Simulation summary

HSE06 on r2SCAN geometries run on amorphous 2:1:2 indium-gallium-zinc oxide, In atom (neighbours O at 2.07, 2.11, 2.12, 2.16 and 2.18 Å; nearest metal Zn at 3.00 Å; 5.28 Å from the defect) at an O vacancy holding one H (charge 0; as H on metal; the missing O was bonded to 2 Ga and 1 Zn; nearest metals Ga at 1.7 Å, Zn at 1.9 Å, Ga at 2.3 Å, Zn at 3.0 Å and In at 3.4 Å) (remark: a learned potential made the glass; it may ionize in a larger cell; this form is never the stable one in HSE06) finished: s-channel spin population in the atom's projector augmented-wave sphere = 0.007 electrons, on-site p spin magnetisation within the PAW radius = 0.003 electrons, d-orbital spin population in the atom's PAW sphere = 0.001 electrons